DFT results

1. InGa3SeS3 (P3m1), I substituting for Se, 1 in 4: PBE+D3(BJ) unit cell dimension a 3.730 Å, cell length c 15.94 Å, average bond length at the dopant site (3 nearest neighbors) 2.813 Å, ΔV<sub>atom</sub>/V<sub>atom</sub> 1.882 %
2. ilmenite-type lithium tantalate (R-3): DFT-PBEsol polycrystalline shear modulus in the Voigt-Reuss-Hill approximation 38.00 GPa, VRH-averaged elastic modulus E 99.95 GPa, C<sub>11</sub> 230.8 GPa, C<sub>12</sub> 113.1 GPa, C<sub>13</sub> 20.15 GPa, C<sub>33</sub> 122.0 GPa; vs measured: LiTaO3 (R3c): Young's modulus 200 GPa (approximate value); LiTaO3 (trigonal, R3c): shear modulus 92.02 GPa (298 K, Hill average of single-crystal elastic constants)